In experiments on AlN (P63mc), the shear modulus is 131 GPa. In experiments on AlN (hexagonal, P63mc), the Young's modulus is 350 GPa (ceramic, approximate).
Task: estimate the DFT (PBE) result for aluminium nitride (space group F$\bar{4}$3m, no. 216).
Answer: Voigt–Reuss–Hill shear modulus 120.7 GPa, E$_{Hill}$ 299.9 GPa, elastic tensor component C$_{11}$ 282.8 GPa, elastic tensor component C$_{12}$ 149.6 GPa and elastic tensor component C$_{44}$ 179.6 GPa